Calculated properties

| Formula | System | Method | Remark | Result |
|---|---|---|---|---|
| the reaction CH3CH(CH2)CH3* → CH3C(CH2)CH3* + H* on Al-terminated θ-CuAl2(001) precovered with 2.7 (Cp) per nm² | 1.83 nm² cell | harmonic transition-state theory on r²SCAN+rVV10//rev-vdW-DF2 | the same calculation in rev-vdW-DF2 missed its lab check on clean surfaces' barriers; the layer rearranges into a higher form than its reference, and a lower one may exist | log10 of the forward rate coefficient in s⁻¹ at 200 °C 1.0; log10 of the forward rate coefficient in s⁻¹ at 300 °C 3.1; log10 of the forward rate coefficient in s⁻¹ at 400 °C 4.6; log10 of the backward rate constant in site⁻¹ s⁻¹ at 300 °C and unit coverages -2.0 |
| reaction Al(N(CH3)2)(iPr-amd)* → Al(iPr-amd)* + N(CH3)2* on Al-terminated NiAl(100) | iPr-amd: N,N'-diisopropylacetamidinate | harmonic transition-state theory on RPBE//rev-vdW-DF2 | - | log10 of the forward rate coefficient in s⁻¹ at 200 °C 1.2; log10 of the forward rate coefficient in s⁻¹ at 300 °C 3.1; log10 of the forward rate coefficient in s⁻¹ at 400 °C 4.5; log10 of the backward rate constant in site⁻¹ s⁻¹ at 300 °C and unit coverages 2.2 |
| the reaction MoOCl3* + Zn* → MoOCl2* + ZnCl* on Mo(110) precovered with 14.3 Zn per nm² | 1.12 nm² cell | harmonic transition-state theory on rev-vdW-DF2 | this method missed its lab check on clean surfaces' barriers; a lower minimum lies just before the saddle; may be too fast, as any rise to the separated fragments isn't counted | log10 of the forward rate constant in site⁻¹ s⁻¹ at 200 °C and unit coverages 13.0; log10 of the forward rate constant in site⁻¹ s⁻¹ at 300 °C and unit coverages 13.0; log10 of the forward rate constant in site⁻¹ s⁻¹ at 400 °C and unit coverages 12.9 |
| SiH3CH3(ads) → CH3(ads) + SiH3(ads) on HfSi(210) (Si termination, cell axes b < c < a) | - | harmonic transition-state theory on optB88-vdW//rev-vdW-DF2 | the same calculation in rev-vdW-DF2 missed its lab check on barriers | log10 of the forward rate coefficient in s⁻¹ at 200 °C 0.3; log10 of the forward rate coefficient in s⁻¹ at 300 °C 2.4; log10 of the forward rate coefficient in s⁻¹ at 400 °C 3.9; log10 of the backward rate constant in site⁻¹ s⁻¹ at 300 °C and unit coverages 7.9; log10 of the reaction probability per incident gas molecule at 300 °C -4.0 |